Computed values

B6C [R-3m], germanium at the boron position (next to 1 C), 1 out of 48
functional: r2SCAN
ΔE_sub: 2.78 eV

MnIr3Al2 [P-3m1], gallium at the aluminum position, 1 out of 12
functional: PBEsol
ΔE_sub: 0.97 eV

Ca2Pd3Sb [P63/mmc], indium at the antimony position, 1 out of 6
functional: r2SCAN
ΔE_sub: 0.57 eV

PdAl2 [Fm-3m], titanium at the aluminum position, 1 out of 32
functional: LDA
remark: doubtful: it includes the strain energy of another functional's geometry
ΔE_sub: 0.91 eV

TaPd2 [Immm], titanium at the palladium position, 1 out of 18
functional: PBEsol
ΔE_sub: 1.04 eV

tetragonal spinel ZnV2O4, magnesium at the vanadium position, 1 out of 8
functional: LDA
remark: doubtful: it includes the strain energy of another functional's geometry
ΔE_sub: -1.44 eV

LaScB2O6 [R-3], Ba substituting for La, 1 in 4
functional: r²SCAN+D3(BJ)-ATM
ΔE_sub: 4.29 eV

stannite Cu2CdSiTe4, tungsten at the cadmium position, 1 out of 4
functional: SevenNet-l3i5+D3(BJ) (machine-learned potential)
ΔE_sub: 3.74 eV

CdGa2O4 [P-42m], germanium at the gallium position, 1 out of 8
functional: r2SCAN
remark: doubtful
ΔE_sub: 1.32 eV

Nb2Zn3Ga [R-3m], hafnium at the niobium position, 1 out of 8
functional: HSE06
ΔE_sub: -0.04 eV

LiSbS [P21/m], bismuth at the sulfur position, 1 out of 8
functional: HSE06
ΔE_sub: 3.08 eV

Ag3Cu2 [P4/mmm], Zn substituting for Ag (next to 12 Ag), 1 in 24
functional: r2SCAN
remark: doubtful
ΔE_sub: -0.10 eV

Ti [C2/m], Ta substituting for Ti (site 1 of 2), 1 in 36
functional: r2SCAN
ΔE_sub: 0.21 eV

Zr4ZnGa [I422], Sn substituting for Ga, 1 in 4
functional: HSE06
ΔE_sub: 0.09 eV

BaLa2Se3 [P-3m1], chlorine at the selenium position (next to 3 Ba and 3 La), 1 out of 12
functional: PBEsol
ΔE_sub: 0.34 eV

ThIn2PbTe4 [P2/m], Cd substituting for In (site 1 of 2), 1 in 8
functional: PBEsol
ΔE_sub: 0.66 eV

PdNiAu2Sn4 [P2/m], germanium at the tin position (6-fold site), 1 out of 16
functional: HSE06
remark: doubtful: it includes the strain energy of another functional's geometry
ΔE_sub: 0.47 eV

Ti3AlC [R-3m], Se substituting for C, 1 in 7
functional: r2SCAN
ΔE_sub: 3.18 eV

In8Te4Se3S [P3m1], antimony at the tellurium position (site 1 of 4), 1 out of 12
functional: r²SCAN+D3(BJ)
ΔE_sub: 1.50 eV

CaCr2HfO6 [R3], tin at the chromium position (site 1 of 2), 1 out of 8
functional: HSE06
remark: doubtful: it includes the strain energy of another functional's geometry
ΔE_sub: 4.08 eV

In3GaAs4 [Amm2], aluminum at the gallium position, 1 out of 4
functional: r²SCAN+D3(BJ)-ATM
ΔE_sub: -0.36 eV

CdHg2ZnS4 [P3m1], bismuth at the cadmium position, 1 out of 4
functional: r2SCAN
ΔE_sub: 2.51 eV

WP2 [Cmc21], Sn substituting for P (4-fold site), 1 in 24
functional: PBEsol
ΔE_sub: 2.05 eV

Sr2Pd4CuSi3 [P-4m2], antimony at the silicon position (4-fold site), 1 out of 12
functional: r²SCAN+rVV10+SOC
remark: doubtful: it includes the strain energy of another functional's geometry
ΔE_sub: -0.42 eV